First-principles data

| Crystal | Space group | System | Method | Remark | Result |
|---|---|---|---|---|---|
| BiTaS2Se2 | Cm | sheet, 2 layers | rVV10 | doubtful | density of states within about 0.2 eV of the Fermi level 0.255 states/eV per atom |
| L11 PtCo | R-3m | (11-20) surface, 6.8 Å film | DFT (PBE) | - | mean distance to the nearest neighbour 2.533 Å; distance between the film's outermost nuclei 5.323 Å; shortest distance between two atoms 2.423 Å |
| CaZnBiF | P4/nmm | (100) surface, 8.4 Å film | r2SCAN meta-GGA | - | mean distance to the nearest neighbour 2.454 Å; distance between the film's outermost nuclei 6.991 Å; shortest distance between two atoms 2.186 Å |
| ZnMg2Si3N6(010) surface | #8 | film thickness 4.6 Å | r2SCAN meta-GGA | - | surface energy 1.54 J/m² |